Simulation summary

When the (100) surface of TiCu3 (space group Pmmn) (8.5 Å film) is calculated with TM (remark: doubtful: it includes the strain energy of another functional's geometry), the surface energy is 2.2 J/m².